crystal  space group  theory  harmonic volumetric heat capacity at 298 K (r2SCAN+U) [MJ/(m³·K)]
Li5VO2F4  P-3m1  derived from harmonic phonons (r²SCAN+U, with PBEsol+U's Born charges)  3.92
tetragonal Li2 Mn1 Ni1 O4  I4̄m2, #119  r²SCAN+U  3.75
cubic Ba2 Co1 O6 Te1  Fm3̄m, #225  derived from harmonic phonons (r²SCAN+U, with PBE+U's Born charges)  2.49
rhombohedral Li1 Mo1 O2  R3̄m, #166  derived from harmonic phonons (r²SCAN+U, with PBEsol+U's Born charges)  3.21
orthorhombic Li1 O4 P1 V1  Pnma, #62  derived from harmonic phonons (r²SCAN+U, with PBEsol+U's Born charges)  2.67